- Sc4TiVNi6 (C2/m, #12), at 10 GPa: r2SCAN longest Ti bond length in the first coordination shell 2.553 Å, relative volume variation -6.845 %
- Ru3CdSiGe (I4/mmm), on the lattice of Ru3ZnSiGe: PET-OMat-S (machine-learned potential) softest optical mode frequency at q = 0 (negative if unstable) 19.71 cm⁻¹
- RbKCaSnO4 (P2/m, #10): MACE-MPA-0+D3(BJ) (machine-learned potential) formation energy from the elements -2.18 eV atom⁻¹
- YCd2AsO6 (R3, #146): PBEsol m_h* (harmonic average over directions) 2.678 mₑ, Hill-averaged shear modulus G_H 71.43 GPa, VRH Young's modulus 186.2 GPa, elastic modulus C11 298.8 GPa, elastic modulus C12 135.6 GPa